r²SCAN run on AgMnSeF2 [P4/mmm] finished: CIELAB lightness L* = 50, colour parameter a* = 50, b* value = 25, chroma (C*ab) = 56
r2SCAN+rVV10 run on GaTeSe2 [Pm] finished: mean Bader charge on gallium atoms = 0.97 e, mean Bader charge on tellurium atoms = 0.26 e, mean Bader charge on selenium atoms = -0.61 e
r²SCAN run on ZrNb3Sn2C2 [P3m1] finished: absorption cross section per unit volume of a small sphere in water from 400 to 700 nm = 14 μm²/μm³, absorption cross section per unit volume of a small sphere in water from 700 to 1350 nm = 5.8 μm²/μm³
r²SCAN run on RuSn4 [I4/mmm] finished: electric field gradient Vzz at Ru = 3.66 ×10²¹ V/m², Ru quadrupolar asymmetry parameter ηQ = 0.00, magnitude of the Ru quadrupole coupling constant = 40.7 MHz, maximum ruthenium nuclear quadrupole resonance (NQR) frequency = 12.2 MHz, electric field gradient Vzz at Sn = 16.8 ×10²¹ V/m², Sn quadrupolar asymmetry parameter ηQ = 0.47
r2SCAN+U run on orthorhombic Mg₁₄ZnCrO₁₆ [#47] finished: energy above hull (E_hull) = 54 meV/atom, crystallographic density Dx = 3.93 g cm⁻³
r²SCAN run on monoclinic Ti₅N₂ [#15] finished: ρλ product along the least favorable axis = 30.5 ×10⁻¹⁶ Ω m²
r2SCAN+U run on BaYPuO6 [P-31c] finished: energy above hull (E_hull) = 89 meV/atom, crystallographic density Dx = 5.93 g cm⁻³
HSE run on monoclinic VB₂O₄ [#15] finished: magnitude of the largest V magnetic moment within atomic spheres = 2.19 μB
r2SCAN shifted to the HSE06 gap run on orthorhombic BaSrSnO₄ [#63] finished: direct absorption onset at α = 1 μm⁻¹ = 4.76 eV, calculated absorption threshold measured from the band-gap energy = 0.34 eV, direct absorption onset at α = 10 μm⁻¹ = 5.42 eV, absorption coefficient at 589 nm from direct transitions = 0.00 per μm, ideal solar conversion efficiency of a 0.5 micron thick PV cell without phonon-assisted absorption = 0.0 %
r²SCAN run on orthorhombic Pt₆Cu₅Sn [#65], recoil-free γ-ray resonance absorption by tin-119 finished: isomeric shift of Sn referred to CaSnO₃ or SnO₂ = 1.22 mm/s, ΔEQ(Sn) = 0.55 mm/s, electric field gradient Vzz at Sn = -6.63 ×10²¹ V/m², Sn quadrupolar asymmetry parameter ηQ = 0.07
r2SCAN+rVV10 run on C15H16INO3 [P21] finished: average Bader volume of C = 8.9 Å³, average Bader volume of H = 6.4 Å³, average Bader volume of O = 16.8 Å³, average Bader volume of N = 10.9 Å³, average Bader volume of I = 46.6 Å³
r²SCAN run on cubic MnRh₃S₄ [#215] finished: plasma energy ħω_p = 1.96 eV, r.m.s. Fermi speed = 1.90 ×10⁵ m/s, ρλ = 26.4 ×10⁻¹⁶ Ω m²
r²SCAN run on La8O8Te3Se [P4/mmm] finished: per-atom electron population of the occupied La(5d) states = 1.3, VBM-referenced center of mass of the occupied La 5d partial DOS = -3.32 eV, per-atom electron population of the occupied La(4f) states = 0.2, VBM-referenced center of mass of the occupied La 4f partial DOS = -2.58 eV, per-atom electron population of the occupied O(2p) states = 4.7, VBM-referenced center of mass of the occupied O 2p partial DOS = -3.31 eV
HSE run on rhombohedral Sr₂Re₆S₁₁ [#167] finished: calculated Eg = 2.12 eV
r2SCAN+rVV10 run on rhombohedral Hg₂TeSe [#160] finished: real dielectric function ε1(633 nm) = 11, imaginary dielectric function ε2(633 nm) = 10
r2SCAN+rVV10 run on KLiNpTe3 [P21/m] finished: energy separation to the next valence band of the same spin = 0.01 eV
r2SCAN+U run on monoclinic Mn₃Sb(PO₄)₄ [#6] finished: per-atom electron population of the occupied P(3p) states = 1.0, VBM-referenced center of mass of the occupied P 3p partial DOS = -6.90 eV, per-atom electron population of the occupied O(2p) states = 5.0, VBM-referenced center of mass of the occupied O 2p partial DOS = -4.85 eV
r²SCAN run on orthorhombic Sc₃In [#59] finished: relative change in magnetic moment per unit volumetric strain, (dM/M)/(dV/V) = 0.05, bulk modulus of elasticity = 66.5 GPa
r²SCAN run on tetragonal MnNiPt₆ [#123] finished: net magnetization = 0.00 μ_B/atom
r²SCAN run on orthorhombic Ag₂S [#19] finished: CIELAB lightness L* = 66, colour parameter a* = -2, b* value = -3, chroma (C*ab) = 4
r2SCAN+rVV10 run on triclinic C₁₆H₂₀FNO₂ [#1] finished: first-neighbor distance r(C–H) = 1.08 Å, first-neighbor distance r(C–O) = 1.22 Å, C–C nearest-neighbor distance = 1.33 Å, first-neighbor distance r(C–N) = 1.35 Å, first-neighbor distance r(C–F) = 1.43 Å
r²SCAN run on tetragonal Ba₂PdPt₃Al₄ [#115] finished: B0 = 85 GPa
r²SCAN run on orthorhombic Y₃Si₄ [#63] finished: stiffness coefficient c44 = 47.4 GPa, stiffness coefficient c55 = 74.6 GPa, stiffness coefficient c66 = 66.8 GPa
r2SCAN+rVV10 run on monoclinic C₈H₁₃NO₂ [#4] finished: dE_g/dP = -44.7 meV/GPa, calculated band gap volume deformation potential = 0.48 eV, calculated direct-gap volume deformation potential aV = 0.33 eV, bulk modulus of elasticity = 10.8 GPa